Calculated properties

crystal, symmetry, case, functional, result
monoclinic As2MoP2W, Cm, -, BLYP, DOS within ~0.2 eV of EF 0.180 states/eV per atom
AuIn2Bi, R3m, on the lattice of AgIn2Bi, DFT (PBEsol), DOS within ~0.2 eV of EF 0.405 states/eV per atom; average band velocity magnitude at EF 9.286 10⁵ m/s
hexagonal CIn2Mo2, P63/mmc, +2% biaxial strain in the (0001) plane, DFT (PBEsol), DOS within ~0.2 eV of EF 0.571 states/eV per atom; energy relative to the unstrained structure 10.99 meV atom⁻¹; direction-averaged in-plane stress σip (positive for tension) 5.239 GPa
orthorhombic AgAuMg2O4, Cmmm, -, MS1, DOS within ~0.2 eV of EF 0.375 states/eV per atom
hexagonal TiC (titanium(IV) carbide), P-6m2, on the lattice of MoC, GW (G0W0 from PBEsol), DOS within ~0.2 eV of EF 0.185 states/eV per atom
Heusler GaRu2Ti, -, -, DFT (r2SCAN), DOS within ~0.2 eV of EF 0.823 states/eV per atom; average band velocity magnitude at EF 3.459 10⁵ m/s; GH 99.94 GPa; polycrystalline Young's modulus (Hill) 262.2 GPa; elastic stiffness c11 345.1 GPa; elastic stiffness c12 175.3 GPa
tetragonal NbSbZr2, P4/mmm, -, DFT-LDA, DOS within ~0.2 eV of EF 0.628 states/eV per atom; average band velocity magnitude at EF 3.965 10⁵ m/s
hexagonal Al3ReSi2Zr3, P-62m, +3% uniaxial strain along [0001], r2SCAN+SOC, DOS within ~0.2 eV of EF 0.508 states/eV per atom
hexagonal LaPbZn, P63mc, -, BLYP, DOS within ~0.2 eV of EF 0.706 states/eV per atom
tetragonal CdFeHf2, P4/mmm, -, DFT (PBEsol), DOS within ~0.2 eV of EF 1.008 states/eV per atom; average band velocity magnitude at EF 2.926 10⁵ m/s
tetragonal ordered Ge0.9Sn0.1, I-4, -0.8% biaxial strain in the (001) plane, DFT (PBEsol), DOS within ~0.2 eV of EF 0.016 states/eV per atom; energy relative to the unstrained structure 1.164 meV atom⁻¹; direction-averaged in-plane stress σip (positive for tension) -0.946 GPa
trigonal C4NbSiTa2, P3m1, -, MS-B86bl, DOS within ~0.2 eV of EF 0.464 states/eV per atom